Simulation summary

| Formula | Space group | System | Method | Formation energy from the elements [eV per atom] |
|---|---|---|---|---|
| rhombohedral CdInSbTe | No. 160 | nonmagnetic calculation | r2SCAN meta-GGA | -0.3 |